First-principles data

Calculations on the transition state of the gas-phase ligand exchange Ru(C2H5)Cp(CO)2 + SiCl4 → RuCpCl(CO)2 + SiCl3CH2CH3 (reaction path with spin multiplicity 1) with ωB97X-D3(BJ) yield a d(Ru–C) of the breaking bond of 2.93 Å, a Mayer bond order of the breaking Ru–C bond of 0.14, a d(Si–Cl) of the breaking bond of 2.53 Å, a Mayer bond order of the breaking Si–Cl bond of 0.53, an incipient Ru–Cl bond distance of 3.12 Å and a Mayer bond order of the incipient Ru···Cl bond of 0.26.
With ωB97X-D3(BJ), we obtain for the product complex of the gas-phase protolysis Ru(C2H5)Cp(CO)2 + CH3OH → Ru(C2H5)(CH3O)(CO)2 + CpH (2S+1 = 1) a distance between the Ru and C atoms whose bond is broken in the reaction of 2.35 Å, a bond order (Mayer) of the Ru–C bond broken on going from reactants to products of 0.76, a distance between the H and O atoms whose bond is broken in the reaction of 2.45 Å, a bond order (Mayer) of the H–O bond broken on going from reactants to products of 0.00, a Ru-O internuclear distance for the bond formed in going from reactants to products of 2.01 Å and a Ru-O Mayer bond order (bond formed by the reaction) of 0.69.
With ωB97X-D3(BJ), we obtain for the transition state of the gas-phase protolysis Ru(CH3)Cp(CO)2 + N2H4 → Ru(NH2NH)Cp(CO)2 + CH4 (reaction path with spin multiplicity 1) a d(Ru–C) of the breaking bond of 2.29 Å, a Mayer bond order of the breaking Ru–C bond of 0.56, a d(H–N) of the breaking bond of 1.30 Å, a Mayer bond order of the breaking H–N bond of 0.37, an incipient Ru–N bond distance of 2.09 Å and a Mayer bond order of the incipient Ru···N bond of 0.91.
Calculations on the reactant complex of the gas-phase ligand exchange Ru(EtCp)(dmpd) + Al(CH3)3 → Ru(EtCp)(CH3) + Al(dmpd)(CH3)2 (singlet; dmpd: 2,4-dimethylpentadienyl) with ωB97X-D3(BJ) yield a distance between the Ru and C atoms whose bond is broken in the reaction of 2.14 Å, a bond order (Mayer) of the Ru–C bond broken on going from reactants to products of 2.93, a distance between the Al and C atoms whose bond is broken in the reaction of 1.99 Å, a bond order (Mayer) of the Al–C bond broken on going from reactants to products of 1.06, a Ru-C internuclear distance for the bond formed in going from reactants to products of 3.84 Å and a Ru-C Mayer bond order (bond formed by the reaction) of 0.00.
With ωB97X-D3(BJ), we obtain for the transition state of the gas-phase reaction RuCp2 + Si(NH2)4 → Ru(NHSi(NH2)3)Cp + CpH (singlet path; second reactant: a molecular model of an amino group; surface modeled: silicon nitride) (remark: another of the model's groups binds in the highest saddle, which may lie too low) a d(Ru–C) of the breaking bond of 2.38 Å, a Mayer bond order of the breaking Ru–C bond of 0.91, a d(H–N) of the breaking bond of 1.40 Å, a Mayer bond order of the breaking H–N bond of 0.29, an incipient Ru–N bond distance of 2.14 Å and a Mayer bond order of the incipient Ru···N bond of 0.49.
Calculations on the transition state of the gas-phase ligand exchange Ru(EtCp)2 + AlCl3 → Ru(EtCp)Cl + Al(EtCp)Cl2 (step 1 of the 2-step singlet mechanism) with ωB97X-D3(BJ) yield a distance between the Ru and C atoms whose bond is broken in the reaction of 2.15 Å, a bond order (Mayer) of the Ru–C bond broken on going from reactants to products of 1.86, a distance between the Al and Cl atoms whose bond is broken in the reaction of 2.16 Å, a bond order (Mayer) of the Al–Cl bond broken on going from reactants to products of 0.88, a Ru-Cl internuclear distance for the bond formed in going from reactants to products of 2.89 Å and a Ru-Cl Mayer bond order (bond formed by the reaction) of 0.22.
Calculations on the transition state of the gas-phase reaction Ru(C2H5)Cp(CO)2 + SiF(OSiH3)3 → RuCpF(CO)2 + Si(OSiH3)3(CH2CH3) (singlet path; second reactant: a molecular model of a fluoride; surface modeled: silica) with ωB97X-D3(BJ) yield a d(Ru–C) of the breaking bond of 3.02 Å, a Mayer bond order of the breaking Ru–C bond of 0.14, a d(Si–F) of the breaking bond of 1.83 Å, a Mayer bond order of the breaking Si–F bond of 0.61, an incipient Ru–F bond distance of 2.55 Å and a Mayer bond order of the incipient Ru···F bond of 0.16.
Calculations on the gas-phase protolysis RuCp2 + HI → RuCpI + CpH with ωB97X-D3(BJ) yield a Ru–C interatomic distance for the bond that reacts in the first reactant of 2.17 Å, a BO_Mayer(Ru–C) of the reacting bond in reactant 1 of 2.44, a Hirshfeld charge of Ru in the first reactant of 0.30 e, a bond distance d(H–I) (reactant 2, reacting bond) of 1.61 Å and a BO_Mayer(H–I) of the reacting bond in reactant 2 of 0.99.
Calculations on the gas-phase ligand exchange Ru(MeCp)2 + AlH3 → RuH(MeCp) + AlH2(MeCp) with ωB97X-D3(BJ) yield a Ru–C interatomic distance for the bond that reacts in the first reactant of 2.16 Å, a BO_Mayer(Ru–C) of the reacting bond in reactant 1 of 2.42, a Hirshfeld charge of Ru in the first reactant of 0.30 e, a bond distance d(Al–H) (reactant 2, reacting bond) of 1.59 Å, a BO_Mayer(Al–H) of the reacting bond in reactant 2 of 0.95 and a q(Al) (Hirshfeld, second reactant) of 0.49 e.
With ωB97X-D3(BJ), we obtain for the product complex of the gas-phase reaction Ru(C2H5)Cp(CO)2 + SiCl(OSiH3)3 → RuCpCl(CO)2 + Si(OSiH3)3(CH2CH3) (singlet; second reactant: a molecular model of a chloride; surface modeled: silica) a distance between the Ru and C atoms whose bond is broken in the reaction of 4.58 Å, a bond order (Mayer) of the Ru–C bond broken on going from reactants to products of 0.00, a distance between the Si and Cl atoms whose bond is broken in the reaction of 4.06 Å, a bond order (Mayer) of the Si–Cl bond broken on going from reactants to products of 0.00, a Ru-Cl internuclear distance for the bond formed in going from reactants to products of 2.37 Å and a Ru-Cl Mayer bond order (bond formed by the reaction) of 0.82.
Calculations on the transition state of the gas-phase protolysis Ru(EtCp)2 + CH3OH → Ru(CH3O)(EtCp) + EtCpH (singlet path; EtCpH: 1-ethylcyclopentadiene) with ωB97X-D3(BJ) yield a d(Ru–C) of the breaking bond of 2.30 Å, a Mayer bond order of the breaking Ru–C bond of 1.18, a d(H–O) of the breaking bond of 1.33 Å, a Mayer bond order of the breaking H–O bond of 0.30, an incipient Ru–O bond distance of 2.10 Å and a Mayer bond order of the incipient Ru···O bond of 0.42.
With ωB97X-D3(BJ), we obtain for the product complex of the gas-phase reaction RuCp2 + Si(OH)(NH2)3 → Ru(OSi(NH2)3)Cp + CpH (singlet; second reactant: a molecular model of a silanol on nitride; surface modeled: silicon nitride) a distance between the Ru and C atoms whose bond is broken in the reaction of 2.16 Å, a bond order (Mayer) of the Ru–C bond broken on going from reactants to products of 1.31, a distance between the H and O atoms whose bond is broken in the reaction of 2.25 Å, a bond order (Mayer) of the H–O bond broken on going from reactants to products of 0.00, a Ru-O internuclear distance for the bond formed in going from reactants to products of 2.11 Å and a Ru-O Mayer bond order (bond formed by the reaction) of 0.50.
Calculations on the gas-phase ligand exchange Ru(C2H5)Cp(CO)2 + Al(CH3)2Cl → RuCpCl(CO)2 + Al(C2H5)(CH3)2 with ωB97X-D3(BJ) yield a Ru–C interatomic distance for the bond that reacts in the first reactant of 2.13 Å, a BO_Mayer(Ru–C) of the reacting bond in reactant 1 of 0.91, a Hirshfeld charge of Ru in the first reactant of 0.33 e, a bond distance d(Al–Cl) (reactant 2, reacting bond) of 2.11 Å, a BO_Mayer(Al–Cl) of the reacting bond in reactant 2 of 1.14 and a q(Al) (Hirshfeld, second reactant) of 0.58 e.
With ωB97X-D3(BJ), we obtain for the gas-phase reaction Ru(C2H5)Cp(CO)2 + cyclo[NHSiH2NHSiH2] → Ru(cyclo[NSiH2NHSiH2])Cp(CO)2 + C2H6 (second reactant: a molecular model of a silazane ring of two Si; surface modeled: silicon nitride) a Ru–C interatomic distance for the bond that reacts in the first reactant of 2.13 Å, a BO_Mayer(Ru–C) of the reacting bond in reactant 1 of 0.91 and a Hirshfeld charge of Ru in the first reactant of 0.33 e.
With ωB97X-D3(BJ), we obtain for the transition state of the gas-phase protolysis RuCp2 + HCl → RuCpCl + CpH (reaction path with spin multiplicity 1) a d(Ru–C) of the breaking bond of 2.19 Å, a Mayer bond order of the breaking Ru–C bond of 2.13, a d(H–Cl) of the breaking bond of 2.02 Å, a Mayer bond order of the breaking H–Cl bond of 0.20, an incipient Ru–Cl bond distance of 3.23 Å and a Mayer bond order of the incipient Ru···Cl bond of 0.23.
With ωB97X-D3(BJ), we obtain for the gas-phase reaction Ru(C2H5)Cp(CO)2 + HOSiH2OSiH2OH → Ru(OSiH2OSiH2OH)Cp(CO)2 + C2H6 (second reactant: a molecular model of a pair of neighbouring silanols; surface modeled: silica) a Ru–C interatomic distance for the bond that reacts in the first reactant of 2.13 Å, a BO_Mayer(Ru–C) of the reacting bond in reactant 1 of 0.91, a Hirshfeld charge of Ru in the first reactant of 0.33 e, a bond distance d(H–O) (reactant 2, reacting bond) of 0.97 Å and a BO_Mayer(H–O) of the reacting bond in reactant 2 of 0.93.
Calculations on the gas-phase protolysis Ru(EtCp)(dmpd) + HI → Ru(EtCp)I + Hdmpd (Hdmpd: 2,4-dimethyl-1,3-pentadiene, dmpd: 2,4-dimethylpentadienyl) with ωB97X-D3(BJ) yield a Ru–C interatomic distance for the bond that reacts in the first reactant of 2.13 Å, a BO_Mayer(Ru–C) of the reacting bond in reactant 1 of 2.96, a Hirshfeld charge of Ru in the first reactant of 0.34 e, a bond distance d(H–I) (reactant 2, reacting bond) of 1.61 Å and a BO_Mayer(H–I) of the reacting bond in reactant 2 of 0.99.
With ωB97X-D3(BJ), we obtain for the transition state of the gas-phase protolysis Ru(EtCp)2 + HCOOH → Ru(EtCp)(HCOO) + EtCpH (singlet path; EtCpH: 1-ethylcyclopentadiene) a d(Ru–C) of the breaking bond of 2.19 Å, a Mayer bond order of the breaking Ru–C bond of 2.09, a d(H–O) of the breaking bond of 1.86 Å, a Mayer bond order of the breaking H–O bond of 0.08, an incipient Ru–O bond distance of 2.96 Å and a Mayer bond order of the incipient Ru···O bond of 0.16.
Calculations on the transition state of the gas-phase reaction Ru(EtCp)2 + Si(NH2)4 → Ru(NHSi(NH2)3)(EtCp) + EtCpH (singlet path; second reactant: a molecular model of an amino group; surface modeled: silicon nitride; EtCpH: 1-ethylcyclopentadiene) with ωB97X-D3(BJ) (remark: another of the model's groups binds in the highest saddle, which may lie too low) yield a d(Ru–C) of the breaking bond of 2.38 Å, a Mayer bond order of the breaking Ru–C bond of 0.91, a d(H–N) of the breaking bond of 1.39 Å, a Mayer bond order of the breaking H–N bond of 0.30, an incipient Ru–N bond distance of 2.15 Å and a Mayer bond order of the incipient Ru···N bond of 0.47.
Calculations on the transition state of the gas-phase silylation RuCp2 + SiH4 → Ru(SiH3)Cp + CpH (step 1 of the 2-step singlet mechanism) with ωB97X-D3(BJ) yield a distance between the Ru and C atoms whose bond is broken in the reaction of 2.15 Å, a bond order (Mayer) of the Ru–C bond broken on going from reactants to products of 1.67, a distance between the H and Si atoms whose bond is broken in the reaction of 1.52 Å, a bond order (Mayer) of the H–Si bond broken on going from reactants to products of 0.75, a Ru-Si internuclear distance for the bond formed in going from reactants to products of 2.90 Å and a Ru-Si Mayer bond order (bond formed by the reaction) of 0.25.
With ωB97X-D3(BJ), we obtain for an intermediate of the gas-phase ligand exchange RuCp2 + Al(CH3)3 → Ru(CH3)Cp + Al(CH3)2Cp (singlet, with both the old and the new bonds) a distance between the Ru and C atoms whose bond is broken in the reaction of 2.31 Å, a bond order (Mayer) of the Ru–C bond broken on going from reactants to products of 0.93, a distance between the Al and C atoms whose bond is broken in the reaction of 2.10 Å, a bond order (Mayer) of the Al–C bond broken on going from reactants to products of 0.61, a Ru-C internuclear distance for the bond formed in going from reactants to products of 2.23 Å and a Ru-C Mayer bond order (bond formed by the reaction) of 0.53.
Calculations on gaseous Ru(CO)4(PH3)⁺ (doublet, cation of: tetracarbonyl(phosphine)ruthenium) with ωB97X-D3(BJ) yield a Ru(center)–C(ligand) distance of 1.982 Å, a Ru–P interatomic distance of 2.334 Å, a smallest angle between two Ru–C bonds at the same Ru atom of 90 degrees, a maximum C–Ru–C valence angle of 171 degrees, a minimum C-Ru-P angle of 94 degrees and a θ_max(C–Ru–P) of 95 degrees.
Calculations on the transition state of the gas-phase ligand exchange Ru(CH3)Cp(CO)2 + Si2H6 → RuHCp(CO)2 + CH3SiH2SiH3 (reaction path with spin multiplicity 1) with ωB97X-D3(BJ) yield a d(Ru–C) of the breaking bond of 2.32 Å, a Mayer bond order of the breaking Ru–C bond of 0.48, a d(Si–H) of the breaking bond of 1.94 Å, a Mayer bond order of the breaking Si–H bond of 0.22, an incipient Ru–H bond distance of 1.59 Å and a Mayer bond order of the incipient Ru···H bond of 0.66.
Calculations on an intermediate of the gas-phase ligand exchange RuCp2 + AlH3 → RuHCp + AlH2Cp (in the singlet state, with the new bonds and those yet to be cleaved) with ωB97X-D3(BJ) yield a distance between the Ru and C atoms whose bond is broken in the reaction of 2.34 Å, a bond order (Mayer) of the Ru–C bond broken on going from reactants to products of 0.88, a distance between the Al and H atoms whose bond is broken in the reaction of 1.80 Å, a bond order (Mayer) of the Al–H bond broken on going from reactants to products of 0.46, a Ru-H internuclear distance for the bond formed in going from reactants to products of 1.68 Å and a Ru-H Mayer bond order (bond formed by the reaction) of 0.48.
With ωB97X-D3(BJ), we obtain for the transition state of the gas-phase protolysis Ru(C2H5)Cp(CO)2 + HI → Ru(C2H5)I(CO)2 + CpH (reaction path with spin multiplicity 1) a d(Ru–C) of the breaking bond of 2.27 Å, a Mayer bond order of the breaking Ru–C bond of 1.71, a d(H–I) of the breaking bond of 2.20 Å, a Mayer bond order of the breaking H–I bond of 0.39, an incipient Ru–I bond distance of 3.75 Å and a Mayer bond order of the incipient Ru···I bond of 0.14.
With ωB97X-D3(BJ), we obtain for the gas-phase protolysis Ru(C2H5)Cp(CO)2 + CH3CH(CH3)OH → Ru(CH3CH(CH3)O)Cp(CO)2 + C2H6 a Ru–C interatomic distance for the bond that reacts in the first reactant of 2.13 Å, a BO_Mayer(Ru–C) of the reacting bond in reactant 1 of 0.91, a Hirshfeld charge of Ru in the first reactant of 0.33 e, a bond distance d(H–O) (reactant 2, reacting bond) of 0.96 Å and a BO_Mayer(H–O) of the reacting bond in reactant 2 of 0.98.
Calculations on gaseous Ru(CO)4(PF3)⁺ (doublet, cation of: tetracarbonyl(trifluorophosphine)ruthenium) with ωB97X-D3(BJ) yield a Ru(center)–C(ligand) distance of 1.991 Å, a Ru–P interatomic distance of 2.249 Å, a smallest angle between two Ru–C bonds at the same Ru atom of 89 degrees, a maximum C–Ru–C valence angle of 170 degrees and an angle between the Ru–C and Ru–P bonds of 95 degrees.
With ωB97X-D3(BJ), we obtain for the product complex of the gas-phase reaction Ru(C2H5)Cp(CO)2 + Si(NH2)4 → Ru(NHSi(NH2)3)(C2H5)(CO)2 + CpH (singlet; second reactant: a molecular model of an amino group; surface modeled: silicon nitride) a distance between the Ru and C atoms whose bond is broken in the reaction of 2.70 Å, a bond order (Mayer) of the Ru–C bond broken on going from reactants to products of 0.39, a distance between the H and N atoms whose bond is broken in the reaction of 2.56 Å, a bond order (Mayer) of the H–N bond broken on going from reactants to products of 0.00, a Ru-N internuclear distance for the bond formed in going from reactants to products of 2.08 Å and a Ru-N Mayer bond order (bond formed by the reaction) of 0.56.
Calculations on the product complex of the gas-phase reaction Ru(cyclo[CHCHCHCHN])(EtCp) + SiH(NH2)3 → RuH(cyclo[CHCHCHCHN]) + Si(NH2)3(cyclo[C(CH2CH3)CHCHCHCH]) (singlet; second reactant: a molecular model of a hydride on nitride; surface modeled: silicon nitride) with ωB97X-D3(BJ) yield a distance between the Ru and C atoms whose bond is broken in the reaction of 2.11 Å, a bond order (Mayer) of the Ru–C bond broken on going from reactants to products of 2.48, a distance between the Si and H atoms whose bond is broken in the reaction of 2.49 Å, a bond order (Mayer) of the Si–H bond broken on going from reactants to products of 0.00, a Ru-H internuclear distance for the bond formed in going from reactants to products of 1.56 Å and a Ru-H Mayer bond order (bond formed by the reaction) of 0.79.
Calculations on the reactant complex of the gas-phase reaction RuCp2 + SiH(OSiH3)3 → RuHCp + Si(OSiH3)3(cyclo[CHCHCHCHCH]) (singlet; second reactant: a molecular model of a hydride; surface modeled: silica) with ωB97X-D3(BJ) yield a distance between the Ru and C atoms whose bond is broken in the reaction of 2.09 Å, a bond order (Mayer) of the Ru–C bond broken on going from reactants to products of 1.76, a distance between the Si and H atoms whose bond is broken in the reaction of 1.88 Å, a bond order (Mayer) of the Si–H bond broken on going from reactants to products of 0.36, a Ru-H internuclear distance for the bond formed in going from reactants to products of 1.62 Å and a Ru-H Mayer bond order (bond formed by the reaction) of 0.56.
With ωB97X-D3(BJ), we obtain for gaseous Ru(CO)⁺ (quartet, cation of: carbonylruthenium) a Ru–C interatomic distance of 1.948 Å.
Calculations on the transition state of the gas-phase reaction Ru(C2H5)Cp(CO)2 + SiH(OSiH3)3 → Ru(Si(OSiH3)3)Cp(CO)2 + C2H6 (singlet path; second reactant: a molecular model of a hydride; surface modeled: silica) with ωB97X-D3(BJ) yield a d(Ru–C) of the breaking bond of 2.20 Å, a Mayer bond order of the breaking Ru–C bond of 0.74, a d(H–Si) of the breaking bond of 2.19 Å, a Mayer bond order of the breaking H–Si bond of 0.10, an incipient Ru–Si bond distance of 2.29 Å and a Mayer bond order of the incipient Ru···Si bond of 1.03.